Formula	Symmetry	Theory	Remark	Result
Sc₂SnSi₃O₁₁	P1	HSE06+D3(BJ)	-	calculated minimum direct energy gap 5.451 eV; mh* (harmonic average over directions) 5.026 m_0; GH 30.09 GPa; Hill-averaged Young's modulus 74.83 GPa; Voigt-Reuss-Hill Poisson ratio ν_VRH 0.243
RuRh₂Pt	P4/mmm	PBEsol	without LO-TO splitting	ω_max(Γ) 250 cm-1
Au₃AlGa₂O₆	C2/m	MACE-MPA-0 (machine-learned potential)	-	bulk modulus B 139 GPa
La₂RuGaSb	P4/mmm	PBEsol	-	bulk modulus B 68 GPa